First-principles data

beta-Ga2O3 (C2/m), C on O's site next to Mg on Ga's site, charge +2, spin 1/2, on the O site with 3 Ga at a mean 1.91 Å and the Ga site with 6 O at a mean 2.00 Å, about C1 symmetry, nucleus: Ga with 4 O at 1.79 to 1.95 Å, 2.59 Å from the atom with the most spin by PBEsol on HSE06 geometries (remark: the isotropic part lacks core polarization) -> isotropic hyperfine parameter a(⁶⁹Ga) 156 MHz, anisotropic part (A∥ − a_iso)/2 of the ⁶⁹Ga hyperfine interaction 7.32 MHz